Calculated properties

HSE06 with spin–orbit coupling gives holes in gallium orthotantalate (space group I4_1md, #109) an absolute Seebeck coefficient S(T = 300 K) at doping level N = 1e+18 cm⁻³ of 571 uV/K, an absolute Seebeck coefficient S(T = 300 K) at doping level N = 1e+19 cm⁻³ of 374 uV/K, an absolute Seebeck coefficient S(T = 300 K) at doping level N = 1e+20 cm⁻³ of 186 uV/K and an absolute Seebeck coefficient S(T = 300 K) at doping level N = 1e+21 cm⁻³ of 54 uV/K.